The (100) surface of Y2ZrP3 in I4/mmm (3.9 Å film) was studied in r2SCAN+SOC, where its work function equals 3.24 eV. Within DFT-PBEsol, Ge2SnN4 in R3m is found to have a bulk modulus B of 205 GPa. Within DFT-PBEsol, the (010) surface of RbAu2PSe4 in I222 (4.0 Å film) is found to have a specific surface energy of 0.11 J/m2. LiTl2TiCl6(10-10) surface in R-3 (film thickness 4.0 Å) was studied in DFT-PBEsol, where its specific surface energy equals 0.14 J/m2. Within DFT-PBEsol, La2Rh2In3 in C2/m is found to have a formation energy from the elements of -0.65 eV per atom. Within DFT-HSE06, silver at the bismuth position in Ti6ZnBi in P-6m2 (1-in-6 replacement) is found to have an energy of substitution of 1.14 eV. Ag4Te11SI4 in P1 (dopants on nearby sites) was studied in DFT-HSE06, where its computed largest gap near EF equals 1.913 eV and its computed HOMO-LUMO gap equals 1.913 eV. Cr2Pd3Pt5 in Pm was studied in DFT-r2SCAN (remark: not the ground state), where its net spin moment equals 0.62 μB/atom. A sheet of ZrSnTe3S was studied in DFT-PBEsol, where its density of states N(E) averaged over approximately EF ± 0.4 eV equals 0.305 states/eV per atom. Within optPBE-vdW, a neutral H interstitial in Ta8W in I4/mmm (27-atom cell, W-rich) (remark: doubtful: it includes the strain energy of another functional's geometry) is found to have an E_f of -0.21 eV. Within DFT-HSE06, a (010)-cut slab of Mg2Zn3Al2 (approximately 10 Å thick, indexed in the ordered unit cell, with Ag on the outermost Mg sites) is found to have a computed bandgap energy of 0.00 eV. A neutral aluminum vacancy defect (next to 3 P and 1 Sb) in Al4PAsSb2 in P3m1 (32 atoms/cell) was studied in PBEsol0, where its computed largest gap near EF equals 0.982 eV and its computed HOMO-LUMO gap equals 0.000 eV. Within DFT-PBEsol, CoPtNi2(100) surface in I-4m2 (film thickness 3.6 Å) is found to have a work function of 5.20 eV. Cs5CuBi2 in R-3m was studied in DFT-PBEsol, where its harmonic average of the effective mass of holes over crystal directions equals 0.750 mₑ, its G_Hill equals 4.46 GPa, its E_VRH equals 12.01 GPa, its elastic constant C11 equals 23.64 GPa and its elastic constant C12 equals 10.34 GPa. Niobium at the zinc position in spinel zinc gallium oxide in Fd-3m (1-in-4 replacement) was studied in WC (remark: doubtful: the moment doesn't fit the electron count, so bands are partly filled on this k-mesh), where its computed largest gap near EF equals 2.324 eV and its computed HOMO-LUMO gap equals 0.000 eV. Within DFT-PBEsol, cadmium at the silicon position in tribarium silicate (Ba3SiO5) in I4/mcm (1-in-4 replacement) is found to have a computed largest gap near EF of 3.659 eV and a computed HOMO-LUMO gap of 0.000 eV. Within DFT-r2SCAN, bromine at the selenium position (3-fold site) in LaZr4Se8 in R-3m (1-in-16 replacement) is found to have an energy of substitution of 0.15 eV. Within HSE12s, scheelite lanthanum orthoniobate(101) surface (film thickness 4.9 Å) is found to have an IP of 7.98 eV. Sn3SiSe6O2 in C222 was studied in DFT-r2SCAN, where its V/N equals 22.4 Å3/atom. Mg3LuSc2N3O3 in C2/m was studied in DFT-r2SCAN, where its V/N equals 11.0 Å3/atom. Within DFT-r2SCAN, gold at the silver position in Mo7Ag in C2/m (1-in-4 replacement) is found to have a density of states N(E) averaged over approximately EF ± 0.4 eV of 0.672 states/eV per atom. A neutral scandium vacancy defect (site 3 of 3) in ordered ScSe0.8S0.2 in Immm (30-atom supercell, referenced to the pure elements) was studied in DFT-HSE06 (remark: doubtful: it includes the strain energy of another functional's geometry), where its E_f equals 0.28 eV. AgSn5(100) surface in Cmmm (film thickness 10.0 Å) was studied in DFT-PBEsol, where its specific surface energy equals 0.39 J/m2. Y3Cu2In3(10-10) surface in P-62m (film thickness 19.4 Å) was studied in DFT (LDA) (remark: doubtful: it includes the strain energy of another functional's geometry), where its specific surface energy equals 1.56 J/m2. Within SG4, the (001) surface of Au6Ag5Cu in Immm (6.1 Å film) (remark: doubtful) is found to have a density of states N(E) averaged over approximately EF ± 0.2 eV of 0.361 states/eV per atom. The (001) surface of CaZnO2 in Pnma (10.7 Å film) was studied in rigid-ion Morse (force field), where its specific surface energy equals 1.67 J/m2. Within PBEsol+SOC, Ir3Co(11-20) surface in R-3m (film thickness 6.7 Å) is found to have a density of states N(E) averaged over approximately EF ± 0.2 eV of 1.386 states/eV per atom, a maximum local spin moment of 1.770 μB and a largest orbital moment magnitude on any atom of 0.078 μB. A neutral gallium vacancy defect (site 1 of 2) in Ba2Ga3Si in Fmmm (24 atoms/cell) was studied in SCAN+rVV10, where its density of states N(E) averaged over approximately EF ± 0.4 eV equals 0.536 states/eV per atom. RbAuS2 in P4/mbm was studied in PET-MAD-S 1.6 (machine-learned potential), where its G_Hill equals 15.29 GPa, its E_VRH equals 39.05 GPa, its elastic constant C11 equals 41.42 GPa, its elastic constant C12 equals 14.45 GPa, its elastic constant C13 equals 13.18 GPa and its elastic constant C33 equals 124.8 GPa. Ba4SbBr5(110) surface in C2/m (film thickness 14.2 Å) was studied in PET-OMAD-S (machine-learned potential), where its specific surface energy equals 0.30 J/m2. Within sX-LDA, a neutral sulfur vacancy defect (site 1 of 3) in a sheet of MnNb2S6 (27 atoms/cell) (remark: not the ground state) is found to have a M_tot per cell of 11.58 μB and a maximum local spin moment of 4.480 μB. A freestanding sheet of SnPt2O6 in C2/m (2 layers thick) was studied in rVV10 (remark: doubtful), where its CBM effective mass equals 1.11 mₑ.